Computed values

| Crystal | Space group | System | Theory | Remark | Result |
|---|---|---|---|---|---|
| hexagonal TiGaAl | P-6m2 | - | HSE06 | - | calculated energy band gap 0.00 eV |
| monoclinic CdZnSi₂Sb₂P₂ | C2 | - | SevenNet-l3i5 (machine-learned potential) | - | E_form -0.07 eV per atom |
| Hf2ZrCN2 | I4mm | - | PBEsol | without LO-TO splitting | ω_max(Γ) 571 cm⁻¹ |
| tetragonal La₂RuCuC | P4/mmm | - | r²SCAN+rVV10 | - | volume 21.5 A^3/atom |
| tetragonal Al₅P₂As₂Sb | I-4m2 | - | LDA | - | volume 22.4 A^3/atom |
| orthorhombic HfNb₂Mo₃ | Cmmm | - | r2SCAN | - | density 10.52 g cm⁻³; average nearest-neighbor distance 2.743 Å; lattice parameter a 3.252 Å; unit-cell edge length b 4.717 Å; length of lattice vector c 13.42 Å; Hf-site bond length averaged over the 8 nearest neighbours 2.848 Å |
| MoNi2 | Fd-3m | on the lattice of NbNi2 | HSEsol | doubtful; without LO-TO splitting | ω_max(Γ) 425 cm⁻¹ |
| tetragonal NiTa₇ | P4/mmm | - | r2SCAN | - | mean density of states in a window of roughly ±0.2 eV centred on E_F 0.676 states/eV per atom |
| tetragonal TiPdPtAu | I-4m2 | - | WC | - | mean density of states in a window of roughly ±0.2 eV centred on E_F 0.402 states/eV per atom; average Fermi velocity 4.695 10⁵ m/s |
| orthorhombic Sc₂ZrN₃ | Immm | - | rev-vdW-DF2 | - | mean density of states in a window of roughly ±0.2 eV centred on E_F 0.189 states/eV per atom |
| B1 TaC | - | biaxially strained by -1.6% in the (110) plane | PBEsol | doubtful | E_strained − E_unstrained 12.10 meV per atom |
| ZnIn2SiO6 | R-3 | - | vdW-DF | doubtful: it includes the strain energy of another functional's geometry | E_form -1.76 eV per atom |